Computed values

- one F atom on unsupported pristine monolayer MoS$_{2}$ in the 1H phase, where it lands: r2SCAN+rVV10 calculated Γ–Γ electronic gap with 81 membrane atoms per supercell 0.82 eV
- a shorted capacitor of polar (Pca21) HfO2 (001) between W(110) electrodes, 8 cation planes thick, bcc W strained to fit the film, abrupt single-domain model, polarization counted from cubic fluorite, with 1/2 H added for each outermost cation at its top interface, polarized away from the top interface: HSE06 band edges on the r2SCAN+rVV10 line-up (remark: this method missed its lab check) electron injection barrier at the electrode from which the polarization points away 2.46 eV, electron SBH at the interface on the head side of the polarization vector 2.77 eV, p-type Schottky barrier with polarisation pointing away from the interface 3.69 eV, hole barrier height for polarization directed toward the interface 3.38 eV
- amorphous Ga-Zn oxide (Ga:Zn = 1:1), O atom (bonded to 2 Ga and 1 Zn; to 2 Ga without the defect; 3.82 Å from the defect) at an O vacancy holding one H (charge -1; as H on metal; the missing O was bonded to 2 Ga and 1 Zn; nearest metals Ga at 1.8 Å, Ga at 1.8 Å, Zn at 2.4 Å, Zn at 3.0 Å and Zn at 3.3 Å): HSE06 on r2SCAN geometries (remark: such values missed their lab check; a learned potential made the glass; metals trap two of the electrons) C_Q (e²qQ/h) of ¹⁷O 5.45 MHz
- amorphous InGaZnO4, In atom (bonded to 4 O; to 6 O without the defect; 2.84 Å from the defect) at interstitial H (charge +1; as a hydroxyl; nearest metals Ga at 2.5 Å, Ga at 2.5 Å, In at 2.8 Å, In at 2.8 Å and Ga at 3.2 Å): HSE06 on r2SCAN geometries (remark: such values missed their lab check, which had only other elements; a learned potential made the glass; includes a lasting rearrangement of the glass) quadrupole coupling constant C_Q of ¹¹⁵In -459 MHz
- bare CoSi2(111), ending in a Si-Co-Si trilayer, surface Si atom (bonded to 3 Co and 2 Si, and to I and Ti of the adsorbate; level with the adsorbate-free surface's top heavy atom; one of 2 alike) beside intact adsorbed TiI4, coverage 0.91 per nm²: RPBE ΔSCF on r2SCAN+rVV10 geometries (remark: its lab check passed, but had no case like this; partly dissociated, with a bond stretched by over 18%; at best metastable, as a reacted form is lower) Si 2p3/2 core-level binding energy relative to E$_{F}$ (calibrated against one experimental peak) 99.22 eV, Si 2p3/2 chemical shift referenced to the substrate's own Si 2p3/2 line -0.28 eV
- MoBr$_{4}$ adsorbed on the Si-terminated (112) surface of tetragonal MoSi$_{2}$ precovered with Si at 16.9 nm⁻², 1.24 nm² cell: r2SCAN+rVV10//rev-vdW-DF2 (remark: the same calculation in rev-vdW-DF2 missed its lab check on clean surfaces; the surface itself rearranges; the layer rearranges into a lower form than its reference; an adsorbed state may be short-lived; the layer has a lower arrangement that the search missed) adsorbate binding energy (negative = attractive) -3.18 eV
- ferroelectric lithium niobate (No. 161), point defect F$_{\mathrm{i}}$: DFT (r2SCAN) (remark: the spin is unsure; a lower state may be missing; the guest may have taken a host atom's site; this charge state isn't settled) local magnetic moment on the F atom in charge state +2, within its PAW sphere 0.00 μ_B
- non-crystalline In–Ga–Zn oxide with [In]:[Ga]:[Zn] = 2:3:1, O atom (bonded to 1 In and 2 Ga; 3.38 Å from the defect) at interstitial H (charge -1; as H on metal; nearest metals In at 1.7 Å, Zn at 2.7 Å, Zn at 2.9 Å, Ga at 3.3 Å and Ga at 3.8 Å): HSE06 on r2SCAN geometries (remark: such values missed their lab check; a learned potential made the glass; usually not the lowest form at this charge; includes a lasting rearrangement of the glass) C_Q (e²qQ/h) of ¹⁷O 6.28 MHz
- amorphous In-Ga-Zn oxide (In:Ga:Zn = 2:1:2), O atom (bonded to 2 In, 1 Ga and 1 Zn; 3.94 Å from the defect) at interstitial H (charge -1; as H on metal; nearest metals In at 1.8 Å, Zn at 1.9 Å, Ga at 2.7 Å, Zn at 2.8 Å and In at 3.6 Å): DFT (r2SCAN) (remark: such values missed their lab check; a learned potential made the glass; usually not the lowest form at this charge; includes a lasting rearrangement of the glass) C_Q (e²qQ/h) of ¹⁷O 2.64 MHz, asymmetry parameter η of the electric field gradient tensor 0.30
- clean C54-TiSi$_{2}$(001), C atom (bonded to H, 2 C and Ru; one of 3 alike) of intact adsorbed RuCp2, coverage 0.64 per nm²: r2SCAN+rVV10 (remark: the thin slab distorts; the surface is metastable, as it has a lower form; partly dissociated, with a bond stretched by over 18%; a bond of the surface opens) d(C–H) 1.08 angstrom, min. C-C bond distance 1.43 angstrom, longest C–C bond length 1.44 angstrom, d(C–Ru) 2.39 angstrom, Δz above the uppermost heavy atom of the adsorbate-free surface 2.9 angstrom
- Zn4SeS3 (P-43m), Ir on Zn's site, an ordered alloy: hybrid DFT (HSE06) (remark: spin-orbit coupling matters here, and is left out; less sure for a partly filled d or f shell; the host's gap may be too narrow) (+/0) donor level above the valence band 0.91 eV, (+/0) donor level below the conduction band 2.12 eV, (0/-) acceptor level above the valence band 2.36 eV, (0/-) acceptor level below the conduction band 0.67 eV
- TiO$_{2}$ in the anatase structure with 1 Ti vacancy accompanying 4 Ti-site Sb per 12 formula units, lowest arrangement found, stress-free: DFT (PBEsol) (remark: the same calculation in r2SCAN+rVV10 missed its lab check; the rutile cell can't hold a distortion that may lower it; these methods wrongly put other TiO2 phases below rutile) ΔE vs. rutile 4.8 meV per formula unit
- zinc-blende Si$_{0.5}$Ge$_{0.5}$, B$_{\mathrm{Si}}$–V$_{\mathrm{Si}}$ pair, an ordered alloy, net spin 2 μB at charge -1 and 1 μB at charge -2: hybrid DFT (HSE06) (remark: the spin is unsure; the pair isn't bound at some charges; such values missed their lab check) emission FWHM at 0 K for electron capture in charge state -1 0.05 eV, emission FWHM at 0 K for hole capture in charge state -2 0.11 eV
- In-Ga-O in the amorphous phase (In:Ga at. ratio 1:2), O atom (neighbours Ga at 1.86 Å (which has 4 O), Ga at 1.89 Å (4 O), In at 2.17 Å (6 O)), defect-free, quenched sample 7, 1 eV broadening, energy scale calibrated to ZnO's measured peak: r2SCAN with half a core hole (remark: not checked against measurements; a learned potential made the glass) absolute height of the 1st of 2 peaks in the oxygen K-edge absorption spectrum 1.09 Mb, σ$_{abs}$ at O K-edge peak 2 of 2 1.16 Mb
- ordered AlSb$_{0.75}$As$_{0.25}$ (No. 215), point defect Pd$_{\mathrm{Al}}$, an ordered alloy: DD-RSH-CAM most positive stable charge 1 e
- La at the Σ7 symmetric tilt grain boundary of bcc Mo with boundary plane (321) and tilt axis [$\bar{1}$11], substituting for Mo 0.8 Å from the boundary plane, one solute atom per 0.93 nm²: DFT (r2SCAN) (remark: this method missed its lab check) ΔE$_{seg}$ (bulk Mo substitutional reference, negative = exothermic segregation) -1.34 eV
- ZrO$_{2}$ (polar orthorhombic, No. 29) doped with Zn and Mo on 3.12% and 3.12% of the cation sites respectively, stress-free, one quasi-random Zr30ZnMoO64 cell, uniform polarization reversal through the tetragonal structure: DFT (PBEsol) (remark: not checked against measurements) transition-state energy for polarization switching, relative to the initial polar state 26.2 meV per formula unit, E$_{reversed}$ − E$_{initial}$ (dopants fixed in place) -1.1 meV per formula unit, P$_{sp}$ (half the switching charge along c) 53.2 μC cm⁻²
- amorphous In-Ga-Zn oxide (In:Ga:Zn = 10:1:1), hydroxyl's O at an O vacancy holding two H (charge +2): HSE06 on r2SCAN geometries (remark: such values missed their lab check; a learned potential made the glass; some sites include a lasting rearrangement of the glass) absolute value of C_Q(¹⁷O), averaged over 7 sites 5.71 MHz, ¹⁷O C_Q magnitude (min of 7 sites) 2.42 MHz, unsigned ¹⁷O QCC (C_Q), max. over 7 sites 6.87 MHz, 1σ dispersion in the magnitude of C_Q (e²qQ/h) for ¹⁷O over 7 sites 1.57 MHz
- gas-phase dissociative ionization e⁻ + GeCl2(NMe2) → GeCl2 + NMe2⁺ (rearranged) + 2 e⁻: ωB97M-V//ωB97X-D3(BJ) (remark: not checked against measurements) thermochemical onset at 0 K 6.91 eV
- isolated Pd adatom on F-terminated TiN(111) (a full F monolayer in place of the next N layer), unreacted with the surface: DFT (PBEsol) (remark: the same calculation in r2SCAN+rVV10 missed its lab check; an idealized termination) adatom binding energy E$_{b}$, free-atom reference (positive = bound) 0.99 eV
- tetragonal PbZr$_{0.5}$Ti$_{0.5}$O$_{3}$(001) thin film (space group P4mm) with chromium (001) top and bottom electrodes shorted together, 16 cation planes thick, ending in (Zr,Ti)O2 below and PbO above, ordered alloy, bcc Cr strained to fit the film, abrupt single-domain model, polarized away from the top interface: r2SCAN+rVV10 (remark: not checked against measurements; sensitive to spin; carriers spilled into the film in r2SCAN+rVV10, so barriers and fields reflect a pinned band edge, not the interface) electric field across the film thickness (negative when opposing the polarisation) -0.7 MV/cm
- clean GaN(10$\bar{1}$0) surface, N atom (bonded to N, and to N of the surface) of intact adsorbed N2O, coverage 1.01 per nm²: HSE06 ΔSCF on r2SCAN+rVV10 geometries (remark: its lab check passed, but had no case like this) N 1s BE (vs. E$_{vac}$ of the adsorbate-free surface, one-point calibration to experiment) 404.81 eV, N 1s chemical shift referenced to the substrate's own N 1s line 3.02 eV
- amorphous GeS2, reaction S-S + HBr → S-Br + H-S of one molecule with one S-S bond, at one 2.06 Å bond picked for a low product, with the attacked S bonded to 1 S and 1 Ge, and the leaving S to 1 S and 1 Ge at an angle of 114° to the bond: transition-state theory on r2SCAN+rVV10 (remark: not checked against measurements; a learned potential made the glass; may be several orders of magnitude too high; no tunnelling or back reaction) log10 rate coefficient (s⁻¹, molecule already at the bond, 25 °C) -19.2, common logarithm of the rate per bond in s⁻¹ at sorption equilibrium with 1 bar of gas at 25 °C -19.2
- amorphous In-Ga oxide (In:Ga = 2:1), O atom (bonded to 2 In and 2 Ga; 3.91 Å from the defect) at interstitial H (charge +1; as a hydroxyl; nearest metals Ga at 2.4 Å, Ga at 2.4 Å, Ga at 2.4 Å, In at 2.8 Å and In at 2.9 Å): DFT (r2SCAN) (remark: not checked against measurements; a learned potential made the glass; without the cell's charged background, about 0.2 eV higher per unit of positive charge; with the core hole its sign may differ) ΔE$_{B}$(O 1s, initial state) with respect to the pristine-film O average 0.50 eV, initial-state oxygen 1s core-electron binding energy minus that of the same atom without the defect 0.13 eV
- N vacancy close to the Si(001)/Si$_{4}$O$_{5}$N$_{2}$ interface, 1.7 Å into the amorphous Si4O5N2 from interface 1, at a site bonded to 3 Si: hybrid DFT (HSE06) (remark: one site in one model; the carrier is trapped on other atoms nearby; its rebonding leaves an atom further out short of a bond; this method missed its lab check) isotropic part of the 29Si hyperfine tensor at the atom with the largest spin, charge state 0 -253.7 MHz
- bilayer of GaSe-type GaInS2 (S-In-Ga-S from the bottom) on SnS2 sliding from AbC AccA to AbC BaaB stacking, sites lettered from the bottom, anions in capitals, strained to a common lattice: DFT-LDA (remark: not checked against measurements) maximum restoring shear stress on sliding out of AbC AccA stacking 402 MPa
- reaction Ir(MeCp)(cod)* → Ir(cyclo[CCH2CH2CHCHCH2CH2CH])(MeCp)* + H* on Ir(111) precovered with 7.4 O per nm², 1.61 nm² cell, cod: 1,5-cyclooctadiene: optB88-vdW//rev-vdW-DF2 (remark: the same calculation in rev-vdW-DF2 missed its lab check on clean surfaces' barriers; it binds differently on the clean surface; the clean surface's value is doubtful) ΔE$_{TS}$ relative to the clean surface (gas-phase reference for both) 0.73 eV
- hydroxylated wurtzite ZnO(0001), with 5.6 bridging OH per nm², C atom (bonded to 3 H and C; one of 2 alike) of intact adsorbed ZnEt2, coverage 0.92 per nm²: HSE06 ΔSCF on r2SCAN+rVV10 geometries (remark: its lab check passed, but had no case like this; the slab has an unscreened polarization field; the slab's own field lowers the top's lines by roughly 0.2 eV against the substrate's; at best metastable, as a reacted form is lower; a bond of the surface opens) C 1s BE (vs. E$_{vac}$ of the adsorbate-free surface, one-point calibration to experiment) 288.25 eV
- Au substituting for Ru in amorphous Ru$_{50}$Ti$_{50}$, mean over sites: DFT (r2SCAN) (remark: this method missed its lab check; a learned potential made the glass; some hops end in hardly any well; some hops differ from the host atom's; sites were chosen for an easy hop of the host's atom) activation energy of the vacancy hop relative to that of Ru itself (difference in barriers minus vacancy binding) -0.46 eV
- H-terminated Si(110) (apart from the reaction site), gain peak (mostly the Si-H stretch of SiH bonded to Ge and two Si) in the infrared difference spectrum (after less before, reacting groups only, field normal to the surface, 20 cm-1 line width) of the step GeH3* → GeH* + H2(g) (at two bonded surface atoms (Ge-GeH3 and Ge-H)), 1.3 nm² cell: r2SCAN+rVV10 (remark: not checked against measurements; the product may have lower forms) IR band strength gained per cell, quoted for a single line with the same peak height 3.5 km/mol
- a Si dangling bond (backed by three C) near the interface of nitrided SiO2 on the polar faces of 4H-SiC, 0.7 Å into the 4H-SiC from interface 1, the Si face, (0001), of 4H-SiC against nitrided SiO2, total charge +1, reaction: Si-H → bare Si + H on a nearby anion: DFT (r2SCAN) (remark: one path at one site in one model; the same calculation in HSE06 missed its lab check) activation energy for the reverse reaction, E$_{a}$,r 0.82 eV
- polar orthorhombic (Pca21) HfO2 with C on 1.56% of the anion sites and compensating vacancies on 1.56% of the O sites, stress-free, Hf32CO62 cell, uniform polarization reversal with oxygen crossing the cation planes, through Pbcm: HSE06 on r2SCAN+rVV10 geometries calculated VBM–CBM gap (at the transition state) 2.71 eV